DFT results

formula & symmetry & case & functional & remark & result \\
\hline
lead(II) zirconate & R-3c, #167 & holes & r2SCAN+SOC & - & thermopower S with 1e+18 carriers/cm³ at 600 K 668 μV K⁻¹; thermopower S with 1e+19 carriers/cm³ at 600 K 470 μV K⁻¹; thermopower S with 1e+20 carriers/cm³ at 600 K 277 μV K⁻¹; thermopower S with 1e+21 carriers/cm³ at 600 K 114 μV K⁻¹ \\
Cu$_{2}$MgSiTeSe$_{3}$ & Cm, #8 & electrons & HSE06+SOC & - & thermopower S with 1e+18 carriers/cm³ at 600 K -374 μV K⁻¹; thermopower S with 1e+19 carriers/cm³ at 600 K -194 μV K⁻¹; thermopower S with 1e+20 carriers/cm³ at 600 K -96 μV K⁻¹ \\
anti-K2NiF4-type K$_{4}$OBr$_{2}$ & - & electrons & r2SCAN+SOC & - & thermopower S with 1e+18 carriers/cm³ at 600 K -473 μV K⁻¹; thermopower S with 1e+19 carriers/cm³ at 600 K -278 μV K⁻¹; thermopower S with 1e+20 carriers/cm³ at 600 K -110 μV K⁻¹ \\
Ba$_{3}$Lu$_{4}$O$_{9}$ & R3, #146 & electrons & r2SCAN+SOC & - & thermopower S with 1e+18 carriers/cm³ at 600 K -607 μV K⁻¹; thermopower S with 1e+19 carriers/cm³ at 600 K -412 μV K⁻¹; thermopower S with 1e+20 carriers/cm³ at 600 K -239 μV K⁻¹; thermopower S with 1e+21 carriers/cm³ at 600 K -122 μV K⁻¹ \\
BiAsS$_{3}$ & Pnma, #62 & electrons & r2SCAN+SOC & The undoped crystal's own electrons and holes change the coefficient by 10 μV/K or more up to 10¹⁸ per cm³ at 900 K, and the second set's often at heavier doping and lower temperature too. Those values hang on the gap, and on giving electrons and holes the same relaxation time. r2SCAN usually makes a gap too narrow. HSE06 gives these bands a gap of 1.29 eV & thermopower S with 1e+18 carriers/cm³ at 600 K -552 μV K⁻¹; thermopower S with 1e+19 carriers/cm³ at 600 K -355 μV K⁻¹; thermopower S with 1e+20 carriers/cm³ at 600 K -168 μV K⁻¹; thermopower S with 1e+21 carriers/cm³ at 600 K -46 μV K⁻¹ \\
RbAuTe & Pmma, #51 & holes & r2SCAN+SOC & The undoped crystal's own electrons and holes change the coefficient by 10 μV/K or more up to 10¹⁸ per cm³ at 900 K, and the second set's often at heavier doping and lower temperature too. Those values hang on the gap, and on giving electrons and holes the same relaxation time. r2SCAN usually makes a gap too narrow. HSE06 gives these bands a gap of 1.40 eV & thermopower S with 1e+18 carriers/cm³ at 600 K 625 μV K⁻¹; thermopower S with 1e+19 carriers/cm³ at 600 K 427 μV K⁻¹; thermopower S with 1e+20 carriers/cm³ at 600 K 233 μV K⁻¹; thermopower S with 1e+21 carriers/cm³ at 600 K 57 μV K⁻¹ \\
SiS2-type beryllium diiodide & - & holes & r2SCAN+SOC & - & thermopower S with 1e+18 carriers/cm³ at 600 K 634 μV K⁻¹; thermopower S with 1e+19 carriers/cm³ at 600 K 437 μV K⁻¹; thermopower S with 1e+20 carriers/cm³ at 600 K 255 μV K⁻¹; thermopower S with 1e+21 carriers/cm³ at 600 K 122 μV K⁻¹ \\
ordered Ba$_{0.5}$Sr$_{0.5}$O & R-3m, #166 & electrons & r2SCAN+SOC & - & thermopower S with 1e+18 carriers/cm³ at 600 K -609 μV K⁻¹; thermopower S with 1e+19 carriers/cm³ at 600 K -412 μV K⁻¹; thermopower S with 1e+20 carriers/cm³ at 600 K -220 μV K⁻¹; thermopower S with 1e+21 carriers/cm³ at 600 K -72 μV K⁻¹ \\
C$_{12}$H$_{16}$Br$_{2}$N$_{2}$Na$_{2}$O$_{7}$S$_{2}$ & C2, #5 & holes & r2SCAN+SOC & The holes are so heavy that they may hop rather than move in bands, which the calculation assumes & thermopower S with 1e+18 carriers/cm³ at 600 K 782 μV K⁻¹; thermopower S with 1e+19 carriers/cm³ at 600 K 583 μV K⁻¹; thermopower S with 1e+20 carriers/cm³ at 600 K 384 μV K⁻¹; thermopower S with 1e+21 carriers/cm³ at 600 K 176 μV K⁻¹ \\
K$_{3}$AuSe$_{2}$ & R-3c, #167 & electrons & HSE06+SOC & - & thermopower S with 1e+18 carriers/cm³ at 600 K -499 μV K⁻¹; thermopower S with 1e+19 carriers/cm³ at 600 K -303 μV K⁻¹; thermopower S with 1e+20 carriers/cm³ at 600 K -128 μV K⁻¹ \\
BaSrZrSnO6 & F-43m & electrons & r2SCAN+SOC & - & thermopower S with 1e+18 carriers/cm³ at 600 K -653 μV K⁻¹; thermopower S with 1e+19 carriers/cm³ at 600 K -456 μV K⁻¹; thermopower S with 1e+20 carriers/cm³ at 600 K -272 μV K⁻¹; thermopower S with 1e+21 carriers/cm³ at 600 K -138 μV K⁻¹ \\
K$_{2}$NaInAs$_{2}$ & Ibam, #72 & electrons & HSE06+SOC & - & thermopower S with 1e+18 carriers/cm³ at 600 K -343 μV K⁻¹; thermopower S with 1e+19 carriers/cm³ at 600 K -162 μV K⁻¹; thermopower S with 1e+20 carriers/cm³ at 600 K -64 μV K⁻¹ \\
Mg$_{2}$CdTe$_{3}$ & Cc, #9 & holes & r2SCAN+SOC & - & thermopower S with 1e+18 carriers/cm³ at 600 K 622 μV K⁻¹; thermopower S with 1e+19 carriers/cm³ at 600 K 425 μV K⁻¹; thermopower S with 1e+20 carriers/cm³ at 600 K 234 μV K⁻¹; thermopower S with 1e+21 carriers/cm³ at 600 K 82 μV K⁻¹ \\
ZnBeTe$_{2}$ & P-4m2, #115 & electrons & r2SCAN+SOC & - & thermopower S with 1e+18 carriers/cm³ at 600 K -453 μV K⁻¹; thermopower S with 1e+19 carriers/cm³ at 600 K -263 μV K⁻¹; thermopower S with 1e+20 carriers/cm³ at 600 K -129 μV K⁻¹; thermopower S with 1e+21 carriers/cm³ at 600 K -90 μV K⁻¹ \\
scheelite-type HfSiO4 & I41/a & holes & HSE06+SOC & - & thermopower S with 1e+18 carriers/cm³ at 600 K 804 μV K⁻¹; thermopower S with 1e+19 carriers/cm³ at 600 K 606 μV K⁻¹; thermopower S with 1e+20 carriers/cm³ at 600 K 408 μV K⁻¹; thermopower S with 1e+21 carriers/cm³ at 600 K 218 μV K⁻¹ \\
Ba2SrHf2O7 & I4/mmm & electrons & HSE06+SOC & - & thermopower S with 1e+18 carriers/cm³ at 600 K -668 μV K⁻¹; thermopower S with 1e+19 carriers/cm³ at 600 K -470 μV K⁻¹; thermopower S with 1e+20 carriers/cm³ at 600 K -276 μV K⁻¹; thermopower S with 1e+21 carriers/cm³ at 600 K -87 μV K⁻¹ \\
IrSiS & P2$_{1}$/c, #14 & holes & r2SCAN+SOC & The undoped crystal's own electrons and holes change the coefficient by 10 μV/K or more up to 10¹⁸ per cm³ at 900 K, and the second set's often at heavier doping and lower temperature too. Those values hang on the gap, and on giving electrons and holes the same relaxation time. r2SCAN usually makes a gap too narrow. HSE06 gives these bands a gap of 1.75 eV & thermopower S with 1e+18 carriers/cm³ at 600 K 641 μV K⁻¹; thermopower S with 1e+19 carriers/cm³ at 600 K 445 μV K⁻¹; thermopower S with 1e+20 carriers/cm³ at 600 K 266 μV K⁻¹; thermopower S with 1e+21 carriers/cm³ at 600 K 122 μV K⁻¹ \\
chalcopyrite copper gallium ditelluride & - & electrons & HSE06+SOC & - & thermopower S with 1e+18 carriers/cm³ at 600 K -508 μV K⁻¹; thermopower S with 1e+19 carriers/cm³ at 600 K -323 μV K⁻¹; thermopower S with 1e+20 carriers/cm³ at 600 K -179 μV K⁻¹; thermopower S with 1e+21 carriers/cm³ at 600 K -81 μV K⁻¹ \\
Ca$_{4}$V$_{2}$O$_{9}$ & P-3c1, #165 & electrons & r2SCAN+SOC & The electrons are so heavy that they may hop rather than move in bands, which the calculation assumes & thermopower S with 1e+18 carriers/cm³ at 600 K -832 μV K⁻¹; thermopower S with 1e+19 carriers/cm³ at 600 K -634 μV K⁻¹; thermopower S with 1e+20 carriers/cm³ at 600 K -435 μV K⁻¹; thermopower S with 1e+21 carriers/cm³ at 600 K -235 μV K⁻¹ \\
Bi$_{2}$OSe$_{2}$ & Cmc2$_{1}$, #36 & electrons & HSE06+SOC & - & thermopower S with 1e+18 carriers/cm³ at 600 K -406 μV K⁻¹; thermopower S with 1e+19 carriers/cm³ at 600 K -218 μV K⁻¹; thermopower S with 1e+20 carriers/cm³ at 600 K -85 μV K⁻¹ \\
barium ditelluride & Pnma, #62 & holes & HSE06+SOC & - & thermopower S with 1e+18 carriers/cm³ at 600 K 621 μV K⁻¹; thermopower S with 1e+19 carriers/cm³ at 600 K 446 μV K⁻¹; thermopower S with 1e+20 carriers/cm³ at 600 K 251 μV K⁻¹; thermopower S with 1e+21 carriers/cm³ at 600 K 77 μV K⁻¹ \\
sphalerite-type cadmium(II) telluride & - & holes & r2SCAN+SOC & The undoped crystal's own electrons and holes change the coefficient by 10 μV/K or more up to 10¹⁸ per cm³ at 900 K, and the second set's often at heavier doping and lower temperature too. Those values hang on the gap, and on giving electrons and holes the same relaxation time. r2SCAN usually makes a gap too narrow. HSE06 gives these bands a gap of 1.28 eV & thermopower S with 1e+18 carriers/cm³ at 600 K 564 μV K⁻¹; thermopower S with 1e+19 carriers/cm³ at 600 K 367 μV K⁻¹; thermopower S with 1e+20 carriers/cm³ at 600 K 182 μV K⁻¹; thermopower S with 1e+21 carriers/cm³ at 600 K 64 μV K⁻¹ \\
strontium metaborate & Pbcn, #60 & electrons & HSE06+SOC & - & thermopower S with 1e+18 carriers/cm³ at 600 K -503 μV K⁻¹; thermopower S with 1e+19 carriers/cm³ at 600 K -307 μV K⁻¹; thermopower S with 1e+20 carriers/cm³ at 600 K -131 μV K⁻¹ \\
Ag$_{2}$SnF$_{6}$ & P4$_{2}$/mnm, #136 & electrons & HSE06+SOC & - & thermopower S with 1e+18 carriers/cm³ at 600 K -498 μV K⁻¹; thermopower S with 1e+19 carriers/cm³ at 600 K -302 μV K⁻¹; thermopower S with 1e+20 carriers/cm³ at 600 K -128 μV K⁻¹ \\
NaHgPO$_{4}$ & Cmcm, #63 & electrons & r2SCAN+SOC & - & thermopower S with 1e+18 carriers/cm³ at 600 K -479 μV K⁻¹; thermopower S with 1e+19 carriers/cm³ at 600 K -284 μV K⁻¹; thermopower S with 1e+20 carriers/cm³ at 600 K -114 μV K⁻¹ \\
InSeF & C2/m & electrons & HSE06+SOC & - & thermopower S with 1e+18 carriers/cm³ at 600 K -408 μV K⁻¹; thermopower S with 1e+19 carriers/cm³ at 600 K -218 μV K⁻¹; thermopower S with 1e+20 carriers/cm³ at 600 K -73 μV K⁻¹ \\
zirconium(IV) selenide & P6$_{3}$mc, #186 & holes & HSE06+SOC & - & thermopower S with 1e+18 carriers/cm³ at 600 K 563 μV K⁻¹; thermopower S with 1e+19 carriers/cm³ at 600 K 368 μV K⁻¹; thermopower S with 1e+20 carriers/cm³ at 600 K 188 μV K⁻¹; thermopower S with 1e+21 carriers/cm³ at 600 K 55 μV K⁻¹ \\
elpasolite Cs2KBiF6 & - & holes & HSE06+SOC & - & thermopower S with 1e+18 carriers/cm³ at 600 K 776 μV K⁻¹; thermopower S with 1e+19 carriers/cm³ at 600 K 578 μV K⁻¹; thermopower S with 1e+20 carriers/cm³ at 600 K 379 μV K⁻¹; thermopower S with 1e+21 carriers/cm³ at 600 K 178 μV K⁻¹ \\
Ca2CrN3 & P-1 & holes & HSE06+SOC & - & thermopower S with 1e+18 carriers/cm³ at 600 K 757 μV K⁻¹; thermopower S with 1e+19 carriers/cm³ at 600 K 559 μV K⁻¹; thermopower S with 1e+20 carriers/cm³ at 600 K 361 μV K⁻¹; thermopower S with 1e+21 carriers/cm³ at 600 K 166 μV K⁻¹ \\
BaCaAs$_{2}$O$_{7}$ & P-1, #2 & electrons & r2SCAN+SOC & - & thermopower S with 1e+18 carriers/cm³ at 600 K -496 μV K⁻¹; thermopower S with 1e+19 carriers/cm³ at 600 K -301 μV K⁻¹; thermopower S with 1e+20 carriers/cm³ at 600 K -127 μV K⁻¹ \\
alpha'-Sr2SiO4 & Pnma & electrons & r2SCAN+SOC & - & thermopower S with 1e+18 carriers/cm³ at 600 K -480 μV K⁻¹; thermopower S with 1e+19 carriers/cm³ at 600 K -285 μV K⁻¹; thermopower S with 1e+20 carriers/cm³ at 600 K -115 μV K⁻¹ \\
ZnScGaO$_{4}$ & R3m, #160 & holes & HSE06+SOC & - & thermopower S with 1e+18 carriers/cm³ at 600 K 769 μV K⁻¹; thermopower S with 1e+19 carriers/cm³ at 600 K 571 μV K⁻¹; thermopower S with 1e+20 carriers/cm³ at 600 K 373 μV K⁻¹; thermopower S with 1e+21 carriers/cm³ at 600 K 184 μV K⁻¹ \\